First-principles data

Crystal, Space group, System, Theory, Remark, Result
GaMe3 adsorbed on α-quartz SiO2(0001) with 9.7 geminal silanols per nm², -, "coverage 0.70 per nm², intact", rev-vdW-DF2//r2SCAN+rVV10, the same calculation in r2SCAN+rVV10 missed its lab check, "adsorption energy, defined as E(adsorbate/surface) − E(surface) − E(free adsorbate) -0.52 eV"
β-Si3N4(0001) with 6.0 NH2 and 6.0 NH per nm², -, "band of the antisymmetric C-H stretch of CH3 bonded to O (5 modes per cell) at the reacting site after the step N-H* + Hf(OMe)4 → N-Hf(OMe)3* + MeOH, 1.5 nm² cell", PBEsol, not checked against measurements; the product may have lower forms, IR intensity per cell with the field normal to the surface 86 km/mol
dissociation step *CHCHCCHCH → *CHCHCCH + *CH on the (110) facet of CoSi2 terminated by both Co and Si, -, -, r2SCAN+rVV10//rev-vdW-DF2, not checked against measurements, reaction energy for separately adsorbed reactants and products 0.77 eV
N-N bond scission in adsorbed N2 to give 2 N* on Rh(111) precovered by 6.0 N nm⁻², -, 1.01 nm² cell, harmonic transition-state theory on RPBE//rev-vdW-DF2, the layer has a lower arrangement that the search missed, "log10(k1/s⁻¹), forward step, T = 200 °C -23.3; log10(k1/s⁻¹), forward step, T = 300 °C -17.2; log10(k1/s⁻¹), forward step, T = 400 °C -12.9; log10 of the reactive sticking coefficient at 300 °C, neglecting site blocking by the layer -32.3"
aqueous cleavage of the Si-N bond of Si(SiH3)(NH2)2-NHSiH3 (a cluster model of silicon-rich nitride) by acid hydrolysis with H3O⁺, -, "3 further explicit waters, etchant at 1 mol/L, associative path", ωB97M-V/SMD//B3LYP-D4, this method missed its lab check, "relative electronic energy of the pre-reactive complex (separated reactants set to zero) -83.1 kJ/mol; TS1 electronic energy relative to the free reactants (Si-O bond forms) -80.3 kJ/mol; Eel(INT1, adduct) − Eel(separated reactants) -96.2 kJ/mol; electronic energy of the hydrogen-transfer transition state (TS2) referenced to the infinitely separated reactants -82.6 kJ/mol; ΔEel(separated reactants → adduct IM2) -84.5 kJ/mol; electronic energy of the third saddle point (H transfer) relative to the separated-reactant limit -79.5 kJ/mol"
"bare, unpassivated (0001) surface of the α polymorph of Al2O3", -, "surface O atom (bonded to 3 Al, and to Zn of the adsorbate; 0.1 Å below the adsorbate-free surface's top heavy atom; one of 2 alike) beside reacted ZnMe2 (split into CH3Zn (on O) and CH3 (on Al)), coverage 0.73 per nm²", HSE06 ΔSCF on r2SCAN+rVV10 geometries, "its lab check passed, but had no case like this; other products may be lower", "O 1s core-level binding energy (CLBE, from the surface's pre-adsorption vacuum level, aligned to one measured peak) 535.34 eV; O 1s BE shift from the substrate signal 0.10 eV"
the gas-phase ion-pair formation e⁻ + Bi(OMe)3 → Bi(OMe)2⁻ + OCH3⁺ (rearranged) + e⁻, -, -, r2SCAN-D4//ωB97X-D3(BJ), not checked against measurements, thermochemical threshold Eth(0 K) 8.63 eV
isolated neutral Cs–Os atom pair, -, "lowest electronic state found, the interaction energy over the bare nuclei's repulsion", scalar-relativistic r2SCAN, "not checked against measurements; lacks spin-orbit coupling, which matters here", screening function at an interatomic distance of 1.2 Å 0.00270; screening function at an interatomic distance of 1.3 Å 0.00189; screening function at an interatomic distance of 1.4 Å 0.00131; screening function at an interatomic distance of 1.5 Å 0.000903; screening function at an interatomic distance of 1.6 Å 0.000606; screening function at an interatomic distance of 1.8 Å 0.000244
gaseous RhBr4⁺, -, "singlet, cation of: rhodium tetrabromide", ωB97X-D3(BJ), -, Hirshfeld charge of the rhodium atom 0.47 e; Hirshfeld charge on each Br atom 0.13 e
a-InGaZnO (In:Ga:Zn = 1:3:2), -, "O atom (neighbours Ga at 1.88 Å (which has 5 O), Ga at 2.01 Å (5 O), Ga at 2.03 Å (5 O), Zn at 2.18 Å (5 O)), defect-free, quenched sample 7", HSE06 ΔSCF on r2SCAN geometries, not checked against measurements; a learned potential made the glass, O 1s binding energy relative to the average for oxygen in the defect-free film -0.13 eV
wurtzite CdS, P63mc, Li on Cd's site, HSE06, not checked against measurements, (1+/1−) level relative to the valence band maximum 0.38 eV; (1+/1−) level's depth below the conduction band minimum 1.85 eV
"substitutional H on the O site in the TiN(001)/m-HfO2(010)/TiN(001) MIM stack, O-rich by 3.7 per nm²", -, "2.0 Å from the electrode's outer plane at interface 1, at a site bonded to 2 Hf + 1 Ti, 9.4×10¹³ per cm²", r2SCAN, one site in one model, change in the electrode's Bader electron count caused by the defect 0.54; nearest-neighbour distance of the H atom (H–Ti) 2.1 Å; atoms-in-molecules (AIM) net charge on the hydrogen atom -0.66 e